r²SCAN predicts that Sc$_4$Zn$_3$Si in R-3m, No. 166 has a volume of 18 Å³/atom. r²SCAN gives Pd$_6$Au$_5$As in Immm, No. 71 a unscreened plasma energy of free electrons of 4.47 eV, a least unscreened plasma energy over polarisations of 4.11 eV, a plasmonic quality −ε1/ε2 at 633 nm of 0.43, a sunlight absorbed by an opaque piece of 37 %, a daylight through a 10 nm film of 27 % and a width of hyperbolic range of 0.00 eV. r2SCAN+rVV10 predicts that Ca$_2$ScHfSb$_4$ in P2/m, No. 10 has an absorption of a small sphere in water (400 to 700 nm) of 17 μm²/μm³ and an absorption of a small sphere in water (700 to 1350 nm) of 7.0 μm²/μm³. r²SCAN gives RuIr in P-6m2, No. 187 a permittivity at 633 nm (ε1) of 1.7 and a permittivity at 633 nm (ε2) of 44. r2SCAN shifted to the HSE06 gap predicts that Bi$_2$TaO$_5$F in Pca2$_1$, No. 29 has a refractive index at 589 nm (along a) of 2.33, a refractive index at 589 nm (along b) of 2.22 and a refractive index at 589 nm (along c) of 2.32. r2SCAN+rVV10 predicts that the 121Sb Mössbauer spectrum of BaRhAgSb2 in P4/nmm has a mean isomer shift against InSb of 0.87 mm/s. HSE06 predicts that C$_{32}$H$_{28}$Cl$_2$CuN$_4$ in P-1, No. 2 has a computed band gap of 3.0 eV. r2SCAN+rVV10 predicts that MgZnTe$_2$ in Cm, No. 8 has an elastic constant (C46) of -1.0 GPa.